Simulation summary

When inward diffusion of C at the ferromagnetic Co(0001) surface (2.1 C atoms/nm², from its most stable site on the surface to that up to 2.15 Å deep) is calculated with rev-vdW-DF2 + harmonic transition-state theory (remark: this method missed its lab check), the log₁₀ k (T = 200 °C, k in s⁻¹) is 0.7, the log₁₀ k (T = 300 °C, k in s⁻¹) is 2.8 and the log₁₀ k (T = 400 °C, k in s⁻¹) is 4.3.
When HNMe2 adsorbed on β-Si3N4(10-10) with 4.5 NH2 and 4.5 NH per nm² (non-dissociative adsorption, θ = 0.76 nm⁻²) is calculated with r2SCAN+rVV10, the Bader charge on the adsorbate (net, positive for electron loss) is 0.00 e and the adsorption-induced vacuum level shift is -0.18 eV.
When a primary Ga recoil in gallium nitride (GaN) (P6₃mc) (wurtzite (B4), 4-fold coordinated by N, 192-atom box at 0 K, initial momentum tilted about 3° from [101̄0] and 59° from the bond vector toward a neighbor, with the N atom 3.7 Å ahead lying 0.6 Å off the recoil axis, one simulation with 51.4 eV transferred to the struck atom) is calculated with r2SCAN molecular dynamics, the E_pot(t = 651.57 fs) − E_pot(perfect crystal) is 22.64 eV.
When S on N's site next to Sc on Al's site in wurtzite AlN (P63mc) (charge 0, spin 1/2, about Cs symmetry, nucleus: Al with 4 N at 1.85 to 1.95 Å, 2.81 Å from the atom with the most spin) is calculated with PBEsol on HSE06 geometries (remark: rough, as it's sensitive to the k-mesh; the isotropic part lacks core polarization), the isotropic component of the aluminum-27 hyperfine interaction is 4.95 MHz and the b(²⁷Al) = (A∥ − A_iso)/2 is 0.75 MHz.
When the reaction Ni(acac)2(g) + CH3OH(g) → Ni(s) + 2 Hacac(g) + HCHO(g) (Hacac: acetylacetone (enol), acac: acetylacetonate) is calculated with r2SCAN+rVV10//rev-vdW-DF2 (remark: this method missed its lab check, putting depositions too far uphill), the ZPE-uncorrected reaction energy (electronic energies only) is 0.97 eV, the thermodynamic driving force as ΔG of reaction at 200 °C, each gas at 1 bar is -0.05 eV, the thermodynamic driving force as ΔG of reaction at 300 °C, each gas at 1 bar is -0.23 eV and the thermodynamic driving force as ΔG of reaction at 400 °C, each gas at 1 bar is -0.40 eV.
When Cl on the O site neighboring Mg on the Al site in alpha-alumina (R3̄c) (charge +1, spin 1/2, about C1 symmetry, nucleus: Mg with 4 O at 1.86 to 2.22 Å and 1 Cl at 2.32 Å, part of the defect, 2.62 Å from the atom with the most spin) is calculated with HSE (remark: this charge is never the stable one), the ²⁵Mg NQCC is 17.3 MHz, the EFG asymmetry parameter η is 0.61 and the atomic spin population (Voronoi partitioning) is 0.001 electrons.
We ran rev-vdW-DF2 on subsurface C interstitial in Ru(101̄1) (1.5 × 10¹⁴ C atoms/cm², most stable position in the 2.15–4.3 Å depth range) and found that its C z-coordinate relative to the top atoms of the clean slab (positive towards vacuum) is -3.12 Å, its nearest C–Ru separation is 2.01 Å and its Bader charge of the carbon atom is -0.79 e.
When F diffusion in fcc Cu (bulk) is calculated with r²SCAN (remark: this method missed its lab check), the energy of substitutional F above the most favourable F configuration there is 0.00 eV, the ΔE(F_Cu–V_Cu) vs. the lowest-energy F configuration there is 0.45 eV and the relative stability of the F interstitial (energy above the lowest-energy F state there) is 0.90 eV.